Computed values

crystal & space group & case & method & remark & mean density of states in a window of roughly ±0.2 eV centred on EF [states/eV per atom] \\
\hline
hexagonal Ag3Cd(0001) slab & P63/mmc & slab thickness = 4.8 Å & revPBE & doubtful & 0.416 \\
orthorhombic PtPdAuIn(1 1 0) slab & Pmm2 & slab thickness = 9.5 Å & GGA-PBEsol & - & 0.392 \\